Calculated properties

HSE06 gives MnSr3Si2O8 [P-3m1, No. 164] a calculated energy band gap of 4.97 eV. r2SCAN predicts that Rb2NaCdF6 [Fm-3m] has a reflectance at 450 nm of 30 %, a reflectance at 550 nm of 21 %, a reflectance at 633 nm of 9 % and a reflectance at 650 nm of 7 %. r2SCAN+rVV10 gives Pt5RhBa12 [C2/m, No. 12] (remark: metallic, and in good metals electrons carry most of the heat) a B/G ratio of 2.38, a compressional wave velocity of 2.04 km/s, a speed of sound (transverse waves) of 1.06 km/s, a mean sound velocity v_m of 1.19 km/s, a θ_D of 100 K and an amorphous limit of the lattice thermal conductivity of 0.19 W m⁻¹ K⁻¹. r2SCAN predicts that La6Ge2RuS14 [P3, No. 143] has a shear modulus G of 33.2 GPa, an elastic modulus of 84.7 GPa, a Poisson's ratio (μ) of 0.27, a mass density of 4.70 g/cm^3, a K of 62.1 GPa and an elastic anisotropy index Aᵁ of 0.11. r2SCAN gives Cu3RhSr2Sb4 [P-4m2, No. 115] a mean Bader charge on strontium atoms of 1.42 e, a mean Bader charge on rhodium atoms of -0.74 e, a mean Bader charge on copper atoms of -0.16 e and a mean Bader charge on antimony atoms of -0.41 e. GW (G0W0@r2SCAN) gives Ga4CdP4S [R3m, No. 160] a calculated direct band gap of 2.41 eV, a quasiparticle weight at the valence band maximum of 0.77, a Z(CBM) of 0.79, a calculated band-gap energy (incl. SOC) of 2.38 eV and a calculated minimum direct band gap with spin-orbit coupling of 2.38 eV. r2SCAN+rVV10 gives TlCsGeO2Se [P-1, No. 2] a volume per atom of 24.9 Å³/atom. r2SCAN+rVV10 shifted to the HSE06 gap gives SnNa6Cl8 [Fm-3m, No. 225] a long-wavelength limit of the optical refractive index n_∞ of 1.74, a high-frequency dielectric constant ε_∞ of 3.03, a n at 589 nm of 1.78, a reciprocal dispersive power of 24, an E_onset (direct absorption, α = 1/μm) of 4.49 eV and a calculated optical absorption onset relative to E_g of 0.16 eV. r2SCAN gives CuZrMg2 [P4mm, No. 99] an EFG V_zz (Zr) of 1.25 ×10²¹ V/m², a (V_xx − V_yy)/V_zz at the Zr site of 0.00, an absolute value of the nuclear quadrupole coupling constant of zirconium of 5.33 MHz, a position of the highest-frequency peak in the zirconium NQR spectrum of 1.60 MHz, an EFG V_zz (Cu) of -0.52 ×10²¹ V/m² and a (V_xx − V_yy)/V_zz at the Cu site of 0.00. r2SCAN shifted to the HSE06 gap gives ErCu3O8Se2Cl francisite (remark: 4f levels left out) an E_onset (direct absorption, α = 1/μm) of 3.76 eV, a calculated optical absorption onset relative to E_g of 0.42 eV, an E_onset (direct absorption, α = 10/μm) of 3.90 eV, an absorption coefficient at 589 nm from direct transitions of 0.00 per μm and a maximum theoretical PV efficiency for a 0.5-micrometer-thick absorber (direct absorption only) of 0.5 %. r2SCAN gives FeTiGe2 [Pbam, No. 55] a Ti-3d N(E_F) per eV per Ti atom of 0.80, a Fe-3d N(E_F) per eV per Fe atom of 0.74, a Ge-4s N(E_F) per eV per Ge atom of 0.028 and a Ge-4p N(E_F) per eV per Ge atom of 0.16. r2SCAN predicts that Sc10Ga3Sb3 [P-62m] has a magnetization of 0.025 T and a spin polarization at E_F of -9 %. r2SCAN predicts that FeLaBC [P4/nmm, No. 129] has a Drude plasma energy ħΩ_p of 2.38 eV, a v_F,rms of 3.18 ×10⁵ m/s, an electrical resistivity times electron MFP of 28.2 ×10⁻¹⁶ Ω m², a plasma frequency along the direction where it is lowest of 1.34 eV, a Drude plasma energy (maximum over directions) of 2.76 eV and a best-axis ρλ of 21.0 ×10⁻¹⁶ Ω m². r2SCAN gives BaMg4Ga2 [Cmmm] an ε′(633 nm) of -8.0 and an imaginary part of the dielectric constant at a wavelength of 633 nm of 22. r2SCAN+U predicts that Na3Cd2UO6 [C2/m] has a U local moment of 0.91 μ_B. r2SCAN gives Ac2OC2N4 [C2/c, No. 15] a m_h* (∥ b) of 0.85 m₀, an effective mass of holes at 5° to the ab-plane normal of 2.8 m₀ and a hole effective mass at 5° from the a axis of 10 m₀. r2SCAN predicts that Pd6Ba2BSb [R-3m, No. 166] has a CIELAB lightness L* of 75, a redness (a*) of 2, a b* (CIELAB color) of 9 and a chroma C* of 9. r2SCAN gives NiCo2 [Pnma, No. 62] a shear modulus G of 97.8 GPa, an elastic modulus of 255 GPa, a Poisson's ratio (μ) of 0.30, a mass density of 9.15 g/cm^3, a K of 218 GPa and an elastic anisotropy index Aᵁ of 1.9. r2SCAN+U predicts that Sr2NiAsO6 [Fm-3m] has a volume per atom of 11.6 Å³/atom. r2SCAN predicts that Mo2NdNaO8 [I-4, No. 82] has a heat of formation of -2.61 eV atom⁻¹. r2SCAN gives InNbTi2 [P4/mmm, No. 123] a CIELAB lightness L* of 78, a redness (a*) of 0.00, a b* (CIELAB color) of 4 and a chroma C* of 4. r2SCAN gives PbCuOsO5 [C2/c] a calculated band-gap energy (incl. SOC) of 0.00 eV. r2SCAN+rVV10 predicts that C13H13N3O5 [P-1, No. 2] has a heat of formation of -0.19 eV atom⁻¹. r2SCAN predicts that NiMgYbH4 [P213, No. 198] has an EFG V_zz (Mg) of 2.45 ×10²¹ V/m², a (V_xx − V_yy)/V_zz at the Mg site of 0.00, an absolute value of the nuclear quadrupole coupling constant of magnesium of 11.8 MHz, a position of the highest-frequency peak in the magnesium NQR spectrum of 3.54 MHz, an EFG V_zz (Ni) of -2.07 ×10²¹ V/m² and a (V_xx − V_yy)/V_zz at the Ni site of 0.00. r2SCAN+rVV10 gives C6H18Cl4N2Pd [P-1, No. 2] a N–H nearest-neighbor distance of 1.03 Å, a H–C nearest-neighbor distance of 1.09 Å, a H–Cl nearest-neighbor distance of 2.22 Å and a Pd–Cl nearest-neighbor distance of 2.33 Å. Experiment gives ZnCl2 (ZnCl2 type) a formation enthalpy of -415 kJ/mol, or -1.43 eV/atom. r2SCAN+rVV10 gives ZnCl2 [P21/c] a heat of formation of -1.42 eV atom⁻¹. r2SCAN predicts that GaIrZr2 [P21/m, No. 11] has a reflectance at 450 nm of 47 %, a reflectance at 550 nm of 50 %, a reflectance at 633 nm of 53 % and a reflectance at 650 nm of 53 %. HSE06 predicts that GaSb3Se6 [Cmc21, No. 36] has a calculated energy band gap of 1.46 eV. r2SCAN gives TiGa5Y3O14 [P321, No. 150] a hole eff. mass (ab plane) of 23 m₀ and a hole mass parallel to the c-axis of 1.1 m₀. r2SCAN gives ScAuS2 [R-3m, No. 166] a hole eff. mass (ab plane) of 0.56 m₀ and a hole mass parallel to the c-axis of 0.41 m₀. r2SCAN predicts that Pt3RhMg4 [I4/mmm, No. 139] has an EFG V_zz (Mg) of 0.07 ×10²¹ V/m², a (V_xx − V_yy)/V_zz at the Mg site of 0.43, an absolute value of the nuclear quadrupole coupling constant of magnesium of 0.337 MHz, a position of the highest-frequency peak in the magnesium NQR spectrum of 0.098 MHz, an EFG V_zz (Rh) of 0.56 ×10²¹ V/m² and a (V_xx − V_yy)/V_zz at the Rh site of 0.00. r2SCAN predicts that CuIn3P2S2 [P-4m2] has a hole eff. mass (ab plane) of 1.1 m₀ and a hole mass parallel to the c-axis of 1.5 m₀.